First-principles data

orthorhombic Co1 Ni2 Ta1 [Fmmm, No. 69] was studied in PBEsol+SOC, where its density of states within about 0.4 eV of the Fermi level equals 1.101 states/eV per atom.
Hf2TaReS4Se4 [C2/m] was studied in r²SCAN+D3(BJ), where its density of states within about 0.4 eV of the Fermi level equals 0.465 states/eV per atom.
Within DFT (r2SCAN), tetragonal Nb5 Si4 Ta1 [P4/m, No. 83] is found to have a density of states within about 0.4 eV of the Fermi level of 0.521 states/eV per atom, a highest zone-centre vibration of the computed cell of 473.5 cm⁻¹ and an energy of mixing from Nb3Si2 and Ta3Si2 in the P4/mbm structure of -11.55 meV/atom.
Within hybrid DFT (HSE06), monoclinic Ag2 Au1 La2 Zn1 [Cm, No. 8] is found to have a density of states within about 0.4 eV of the Fermi level of 0.590 states/eV per atom.
rhombohedral Cd1 La1 [R-3m, No. 166] was studied in DFT (r2SCAN), where its density of states within about 0.4 eV of the Fermi level equals 1.062 states/eV per atom.
hexagonal Al1 Hf1 Pd2 [P63/mmc, No. 194] was studied in LDA (VWN), where its density of states within about 0.4 eV of the Fermi level equals 0.512 states/eV per atom.
Within DFT (PBEsol), rhombohedral Ba1 O8 Pd4 [R-3m, No. 166] (remark: doubtful: a missing or small moment may come from starting with too little spin, or none) is found to have a density of states within about 0.4 eV of the Fermi level of 0.824 states/eV per atom.
Within HISS, tetragonal Al1 In1 Ir6 V4 [I4/mmm, No. 139] is found to have a density of states within about 0.4 eV of the Fermi level of 0.614 states/eV per atom.
monoclinic Ag10 In1 Sn1 [C2/m, No. 12] ((001) in-plane biaxial strain of -3%) was studied in DFT (PBEsol) (remark: doubtful), where its density of states within about 0.4 eV of the Fermi level equals 0.308 states/eV per atom and its energy relative to the unstrained cell equals 6.866 meV/atom.
hexagonal copper monosulfide [P63mc, No. 186] ((0001) in-plane biaxial strain of +2.4%) was studied in DFT (r2SCAN), where its density of states within about 0.4 eV of the Fermi level equals 0.803 states/eV per atom, its energy relative to the unstrained cell equals 7.751 meV/atom and its mean in-plane stress, positive in tension equals 2.910 GPa.
Within DFT (r2SCAN), orthorhombic As1 Bi2 Sb5 Ti4 [Amm2, No. 38] ((010) in-plane biaxial strain of +2.4%) is found to have a density of states within about 0.4 eV of the Fermi level of 0.416 states/eV per atom, an energy relative to the unstrained cell of 13.61 meV/atom and a mean in-plane stress, positive in tension of 3.962 GPa.
Within MGGAC, cubic Ge1 Hf1 [Fm-3m, No. 225] is found to have a density of states within about 0.4 eV of the Fermi level of 0.212 states/eV per atom.
Within rev-vdW-DF2, triclinic Ag1 Br3 I3 Sr1 [P1, No. 1] is found to have a density of states within about 0.4 eV of the Fermi level of 0.348 states/eV per atom.
Within DFT (LDA), orthorhombic Ga2 Hf1 In3 Pd6 [Cmmm, No. 65] is found to have a density of states within about 0.4 eV of the Fermi level of 0.355 states/eV per atom.
Within BLYP, tetragonal Ir1 Ru1 Sr4 [P4/mmm, No. 123] is found to have a density of states within about 0.4 eV of the Fermi level of 0.873 states/eV per atom and a highest zone-centre vibration of the computed cell of 161.3 cm⁻¹.
Within GAM, Sr4MnPdO6 [C2/m] is found to have a density of states within about 0.4 eV of the Fermi level of 0.169 states/eV per atom, a spin polarisation near the Fermi level of -26.34 % and a largest spin moment on one atom of 4.009 μB.
orthorhombic Fe1 La1 Si3 [Fmm2, No. 42] was studied in BEEF-vdW, where its density of states within about 0.4 eV of the Fermi level equals 0.512 states/eV per atom.
Within AM05, orthorhombic B4 Co4 Fe2 Ni1 Pt1 [Amm2, No. 38] is found to have a density of states within about 0.4 eV of the Fermi level of 0.937 states/eV per atom, a spin polarisation near the Fermi level of -50.28 % and a largest spin moment on one atom of 2.160 μB.
monoclinic P1 S3 Sb2 Sc6 [C2/m, No. 12] was studied in OFR2, where its density of states within about 0.4 eV of the Fermi level equals 0.418 states/eV per atom.
tetragonal C1 Sc8 Si5 [I-4, No. 82] was studied in DFT (LDA), where its density of states within about 0.4 eV of the Fermi level equals 0.524 states/eV per atom.
Within HSE06+D3(BJ), triclinic Hf1 S3 Te3 Ti1 Zr1 [P1, No. 1] is found to have a density of states within about 0.4 eV of the Fermi level of 0.098 states/eV per atom and an energy of mixing from HfZrTiS6 and HfZrTiTe6 in the R3 structure of 22.96 meV/atom.
tetragonal Ag2 Cu1 Sb1 Se4 [I-42m, No. 121] was studied in r²SCAN+D4, where its density of states within about 0.4 eV of the Fermi level equals 0.275 states/eV per atom.
AlB2-type yttrium diboride [P6/mmm, No. 191] was studied in TM, where its density of states within about 0.4 eV of the Fermi level equals 0.330 states/eV per atom.
monoclinic Al1 Fe1 O4 [P21/c, No. 14] (with the lattice vectors of RuAlO4) was studied in DFT (LDA), where its density of states within about 0.4 eV of the Fermi level equals 0.475 states/eV per atom, its spin polarisation near the Fermi level equals -14.32 % and its largest spin moment on one atom equals 2.062 μB.